Compound  Symmetry  Method  r2SCAN Eg w/ SOC [eV]  lab value
Heusler SnTiRu2  Fm-3m  r2SCAN+SOC  0.14  -
Cd3GeCl8  R-3m  r2SCAN+SOC  3.19  -
C8H16CdCl4N6  P-1  r2SCAN+SOC  3.82  -
LaBa2TlSe4  P2/m  r2SCAN+SOC  0.87  -
C19H16ClNO3  P21  r2SCAN+SOC  2.27  -
geikielite (TiMgO3)  -  r2SCAN+SOC  4.06  band gap = 3.7 eV (geikielite)
Sr4SbSe2Cl  I4/mmm  r2SCAN+SOC  1.22  -
HfTlSe2F  P21/m  r2SCAN+SOC  1.37  -
AgTeO2(NO3)  Pbcn  r2SCAN+SOC  2.38  -
RhBaF5  C2/c  r2SCAN+SOC  1.00  -
C10H4Cl6N2  C2/c  r2SCAN+SOC  3.02  -
Bi3LuO4Cl4  Amm2  r2SCAN+SOC  2.83  -